* non-crystalline SiO$_{2}$ carrying 4.1 OH per nm² of surface, N atom (in C8H25MoN4; bonded to 2 C and Mo; one of 3 alike) of reacted Mo(NMe2)4 (turned into C8H25MoN4 (with H from the slab, on O)), coverage 0.69 × 10¹⁴ cm⁻²: HSE06 ΔSCF on r2SCAN+rVV10 geometries (remark: not checked against measurements; one small patch, and a learned potential made the glass; the surface is metastable, as it has a lower form; other products may be lower) core-level N 1s binding-energy shift (relative to N bonded to 2 C and Mo in gaseous Mo(NMe2)4) -0.17 eV